DFT results

amorphous InGaZnO4 (a-InGaZnO4), In atom (bonded to 5 O; 2.63 Å from the defect) at an O vacancy (charge +2; the missing O was bonded to 1 In, 1 Ga and 2 Zn; nearest metals Zn at 1.9 Å, Ga at 2.4 Å, Zn at 2.5 Å, In at 2.6 Å and Ga at 3.4 Å); LAK on r2SCAN geometries (remark: such values missed their lab check, which had only other elements; a learned potential made the glass; includes a lasting rearrangement of the glass); quadrupole coupling C_Q of ¹¹⁵In -377 MHz